Simulation summary

Formula & System & Theory & Remark & Quadrupole coupling C_Q of ¹⁷O [MHz] \\
\hline
a-InZnO (In:Zn = 5:1) & O atom (bonded to 3 In; 3.06 Å from the defect) at an O vacancy holding one H (charge +1; as H on metal; the missing O was bonded to 3 In and 1 Zn; nearest metals In at 2.1 Å, In at 2.2 Å, In at 2.6 Å, Zn at 3.3 Å and In at 3.4 Å) & LAK on r2SCAN geometries & such values missed their lab check; a learned potential made the glass & 4.91 \\
a-GaZnO (Ga:Zn = 1:1) & O atom (bonded to 3 Ga at 1.85 to 1.98 Å), defect-free, melt-quenched sample 5 & LAK on r2SCAN geometries & such values missed their lab check; a learned potential made the glass & 5.10 \\